At the DFT-r2SCAN level, β-lanthanum scandium borate [R32] (calculated at 600 K) shows an a-axis lattice thermal conductivity of 2.0 W/mK, a lattice contribution to the b-axis thermal conductivity of 2.0 W/mK and a κ_L along c of 1.6 W/mK.